Computed values

We ran r²SCAN+rVV10 on a free-standing (110) film of 6 cation layers cut from tetragonal (P42/nmc) HfO2 (indexed on a 3.6 × 3.6 × 5.2 Å cell, at -1.5% biaxial strain, bare) (remark: not checked against measurements; it may have no barrier to the lower form; only metastable) and found that its ⟨M–O⟩ bond length of 2-coordinated surface O atoms is 2.02 Å, its mean Bader charge q_B of μ_2-O at the surface is -1.27 e, its ⟨M–O⟩ bond length of 4-coordinated surface O atoms is 2.22 Å and its mean Bader charge q_B of μ_4-O at the surface is -1.33 e.